First-principles data

When Cu on Mg's site in MgO [Fm-3m] (charge -1, no free-carrier scattering, 1e20 defects/cm³) is calculated with HSE06 (partly with r²SCAN force constants) + T-matrix and Boltzmann transport (remark: the same calculation in r2SCAN missed its lab check on dopants that give free carriers; the defect's scattering is probably a little low), the lattice thermal conductivity κL at 300 K for a boundary mean free path of 20 nm is 17.7 W/(m K), the lattice thermal conductivity κL at 300 K for a boundary mean free path of 100 nm is 27.8 W/(m K) and the lattice thermal conductivity κL at 300 K for a boundary mean free path of 1000 nm is 36.5 W/(m K).

We ran ωB97M-V//ωB97X-D3(BJ) on the gas-phase dissociation GeMe3(NCO)⁺ → GeMe3 + NCO⁺ (remark: not checked against measurements) and found that its fragmentation energy at 0 K is 6.70 eV.

We ran HSE06 on C incorporated on the O sublattice adjacent to Mg incorporated on the Hf sublattice in o-hafnium oxide [Pca21] (minimum-energy configuration at every charge state) (remark: not checked against measurements) and found that its lowest principal value of the force dipole tensor at defect charge q = +4, Fermi level at the top of the valence band (positive when it dilates the crystal) is -2.3 eV, its intermediate principal component of the defect elastic dipole in charge state +4, Fermi energy at the valence-band maximum, positive for a defect that expands the host is 9.1 eV and its highest principal component of the elastic dipole tensor, P_max (charge state +4, Fermi level at the valence band maximum, positive for expansion of the host) is 21.4 eV.

We ran optB88-vdW//r²SCAN+rVV10 on the reaction O-H* + MoCp2H2 → O-MoH2(C5H5)* + CpH (MoCp2H2 = bis(cyclopentadienyl)dihydridomolybdenum) on OH-terminated amorphous Al2O3 (7.2 OH nm⁻²) (1.11 nm² periodic slab model) (remark: not checked against measurements; one patch of a glass that a learned potential made; the slab has a lower form) and found that its ΔE_rxn (separated reactants → adsorbed products) is -0.41 eV, its net reaction energy with reactants and products at infinite separation is 0.38 eV and its by-product desorption energy is 0.78 eV.

We ran RPBE-D3//r²SCAN+rVV10 on TaF5 on H-terminated Si0.5Ge0.5(100)-(2×1), with one H per dimer atom (molecularly adsorbed at 0.82 per nm²) (remark: not checked against measurements; one random arrangement of the alloy; counts from the monomer, though the vapour can be largely dimers) and found that its binding energy to the surface (negative if bound) is -0.46 eV.

We ran r²SCAN+rVV10//rev-vdW-DF2 on the reaction Mo(Cp)* + O* → Mo(cyclo[CCHCHCHCH])* + OH* on Mo(110) (remark: this method puts whole depositions too far uphill) and found that its energy change of the surface reaction, each species adsorbed on its own is 0.82 eV.

When the reaction Hhfac → C5HF6O2* + H* (by C-H scission; Hhfac = hexafluoroacetylacetone (enol)) on clean W(110) surface (surface cell area 1.13 nm², p = 10 Pa) is calculated with transition-state theory on r²SCAN+rVV10 (remark: this method missed its lab check on sticking probabilities; with estimated vibrations), the lg(A/s⁻¹) for the forward reaction of the adsorbed reactant, T = 250 °C is 13.8 and the log10 of the first-order rate constant for reaction of the adsorbed species, in s⁻¹, at 250 °C is 3.3.

We ran scalar-relativistic Hartree-Fock on an isolated pair of neutral S and Ca atoms (lowest electronic state found, spin-unrestricted) (remark: unlike r2SCAN's) and found that its excess of α over β electrons at an interatomic distance of 0.2 Å is 4, its excess of α over β electrons at an interatomic distance of 0.25 Å is 4, its excess of α over β electrons at an interatomic distance of 0.7 Å is 6, its excess of α over β electrons at an interatomic distance of 0.8 Å is 6 and its excess of α over β electrons at an interatomic distance of 1.5 Å is 2.

We ran r²SCAN with HSE06 band edges on the As interstitial in Dy2O3 (dysprosium oxide) [Ia-3] (remark: a lower state may be missing) and found that its ZPL for capture of a valence-band hole (initial charge state -1) is 3.02 eV, its dFC (hole capture, initial charge state -1) is 1.36 eV and its emission bandwidth at 300 K for hole capture by a center of charge -1 is 0.67 eV.

When a free-standing (11-20) film of 10 cation layers cut from wurtzite (P63mc) ZnO (with 1 NH3 taken up on each face per 29 Å² cell) is calculated with one-shot HSE06 on r²SCAN+rVV10 orbitals and geometries (remark: not checked against measurements; sensitive to the arrangement of H; the k-mesh can miss a band edge), the mean ionization potential (IP) of the top and bottom surfaces is 5.39 eV, the electron affinity averaged over both surfaces is 2.56 eV and the calculated VBM–CBM gap (counting any surface states) is 2.83 eV.

When the gas-phase ion-pair dissociation e⁻ + MnOBr → MnO⁺ + Br⁻ + e⁻ is calculated with B2GP-PLYP-D3(BJ)//ωB97X-D3(BJ) (remark: not checked against measurements), the thermodynamic energy threshold E_thr at 0 K is 8.49 eV.

When the reaction HfI4 → HfI3* + I* on hydroxylated (-111) surface of monoclinic ZrO2, with 4.5 bridging OH groups per nm² (1.33 nm² periodic slab model) is calculated with optB88-vdW//r²SCAN+rVV10 (remark: r2SCAN+rVV10 missed its lab check on barriers), the transition-state level, with the zero of energy at the separated reactants is -2.56 eV.

When a surface Ru atom (bonded to 6 Al and 4 Ru, and to O of the adsorbate; level with the adsorbate-free surface's top heavy atom) beside reacted SiMe3(OMe) (split into C3H9OSi (on Al and Ru) and CH3 (on Al and Ru)) on clean RuAl(110) surface (adsorbed at a surface density of 1.00 × 10¹⁴ per cm²) is calculated with r²SCAN+rVV10 (remark: other products may be lower), the minimum Ru–Al bond length is 2.53 angstrom, the max. Ru-Al bond distance is 2.65 angstrom, the minimum bond distance r_min(Ru–Ru) is 2.92 angstrom, the longest Ru–Ru bond length is 2.96 angstrom and the surface–adsorbate Ru–O bond length is 2.33 angstrom.

We ran transition-state theory on optB88-vdW//r²SCAN+rVV10 on the reaction N-H* + HfCp2Cl2 → N-Hf(C5H5)2Cl* + HCl (HfCp2Cl2 = dichlorobis(cyclopentadienyl)hafnium) at a full inhibitor layer of acetylacetone (enol) (bound by Hacac + NH2* → C5H7O2* + NH3; 3.4 per nm²), less one molecule per cell, on amorphous Si3N4 with 4.3 NH2 and 4.3 NH per 100 Å² of surface (surface cell area 1.16 nm², p = 10 Pa) (remark: not checked against measurements; from a constrained structure, not a true saddle; its edge-sharing tetrahedra may be unusually reactive; one patch of a glass that a learned potential made; the products lie above the transition state; the slab has a lower form; with estimated vibrations) and found that its Arrhenius activation energy Ea with the adsorbed state as initial state, T = 250 °C is 2.72 eV, its log10 of the first-order rate constant for reaction of the adsorbed species, in s⁻¹, at 250 °C is -14.9 and its decadic logarithm of the reaction probability per incident molecule at 250 °C is -21.4.

When an H atom (of a hydroxyl; nearest O at 1.007 and 1.62 Å; its O has In at 2.17 Å (which has 6 O), In at 2.21 Å (6 O), In at 2.34 Å (6 O)) at interstitial H (charge -1; as a hydroxyl; nearest metals In at 2.4 Å, In at 2.6 Å, In at 2.7 Å, In at 2.8 Å and Ga at 3.1 Å) in amorphous In-Ga oxide (In:Ga = 2:1) is calculated with LAK on r²SCAN geometries (remark: such values missed their lab check, which had only other elements; a learned potential made the glass; metals trap two of the electrons, and in HSE06 such forms are almost never as stable as charge +1), the C_Q (e²qQ/h) of ²H is 0.177 MHz and the electric field gradient asymmetry parameter is 0.08.

We ran r²SCAN+rVV10 on one bismuth atom on an unsupported 1H-MoSe2 monolayer with two neighbouring columns of selenium removed (adatom at its binding site) and found that its Bader charge on the Bi atom is 0.18 e, its Hirshfeld moment on Bi is 0.02 μB, its total magnetic moment is 1 μB and its shortest Bi-Mo distance is 2.81 angstrom.

When the initial uptake of bis(tert-butylimido)bis(dimethylamido)molybdenum after the inhibitor acetic acid (100 Pa; a layer with a one-molecule gap in each cell wherever it stays) on bare Mo(110) versus amorphous Si3N4 with 4.3 NH2 and 4.3 NH per nm² (precursor at 10 Pa) is calculated with transition-state theory on rev-vdW-DF2//r²SCAN+rVV10 (no better than guessing on published processes) (remark: this method missed its lab check on sticking probabilities; first steps on ideal surfaces, not a film's selectivity; one patch of a glass that a learned potential made; the slab has a lower form; this approach missed its lab check on selectivity; uptake on Si3N4 is rough), the lg of the substrate-to-substrate uptake rate ratio, Mo(110) divided by Si3N4, T = 150 °C is 2.8.

When bis(cyclopentadienyl)ruthenium adsorbed on a full inhibitor layer of pyridine (bound by pyridine → C5H4N* + ½ H2; 4.5 per nm²), less one molecule per cell, on clean TiN(100) surface (1.78 nm² periodic slab model) is calculated with r²SCAN+rVV10, the shortest ruthenium–hydrogen distance, from the molecule to an inhibitor is 3.06 angstrom, the precursor Ru height above the top non-hydrogen atom of the undisturbed layer is 2.7 angstrom and the net Bader charge on the adsorbed molecule is 0.01 e.

When Fe incorporated on the Ga sublattice in wurtzite gallium nitride [P63mc] (charge 0, spin 5/2, about C3v symmetry, nucleus: Ga with 4 N at 1.95 to 1.96 Å, 5.19 Å from the atom with the most spin) is calculated with r²SCAN on HSE06 geometries, the ⁶⁹Ga nuclear quadrupole coupling eQV_zz/h is 2.61 MHz and the local spin population from Voronoi analysis is 0.000 electrons.

We ran r²SCAN+rVV10 on the band of the Mo-O stretch of O bonded to Mo and Si (mixed with the Si-O stretch of O bonded to Mo and Si; one mode per cell) at the reacting site before the step O-MoCl4* + NH3 → O-MoCl3(NH2)* + HCl (earlier: MoCl5 binds at O-H and loses Cl as HCl) on α-cristobalite SiO2(101) with 4.9 single silanols per nm² (1.6 nm² cell) (remark: such values missed their lab check in r2SCAN+rVV10) and found that its harmonic normal-mode frequency is 954 cm-1.

When an O atom (bonded to 1 In, 1 Ga and 1 Zn; 3.01 Å from the defect) at an O vacancy (charge +2; the missing O was bonded to 1 In, 1 Ga and 1 Zn; nearest metals In at 2.2 Å, Zn at 2.3 Å, Ga at 2.8 Å, Zn at 3.1 Å and Zn at 3.4 Å) in amorphous InGaZnO_x (In/Ga/Zn molar ratio 1/1/4) is calculated with r²SCAN (remark: such values missed their lab check; a learned potential made the glass), the ¹⁷O QCC (C_Q) is 4.13 MHz and the electric field gradient asymmetry parameter is 0.64.

We ran HISS on low-density amorphous InGaZnO4 (5.24 g/cm³) with one O atom replaced by N (site: O, original bond lengths: O–Ga 1.86 and 1.90 Å, O–Zn 2.03 and 2.27 Å) (remark: a learned potential made the glass; not checked against measurements, and a related check on crystals missed; one site in one model; includes a lasting rearrangement of the glass) and found that its (1+/1-) level's depth below the conduction band minimum is 1.91 eV and its (1+/1-) level relative to the valence band maximum is 1.45 eV.

We ran RPBE + transition-state theory with r²SCAN vibrations on a Nb monovacancy in NbSi2 (niobium disilicide) [P6222] (remark: the same calculation in r2SCAN missed its lab check on diffusion in compounds; a lower path may exist) and found that its base-10 logarithm of the c-axis defect diffusivity in cm²/s at 300 °C is -39.7.

When hexagonal MoTe2 (2H, P63/mmc) with 12.5% Ta occupancy of the Mo site (1.6×10²¹ Ta atoms/cm³) (periodically doped layered bulk, dopants neutral, r2SCAN+rVV10 cell kept as before doping) is calculated with r²SCAN on r²SCAN+rVV10 geometries (remark: the same calculation in HSE06 missed its lab check), the SOC correction to m*_opt for the undoped host with rigid bands filled to the same hole density is 11 %.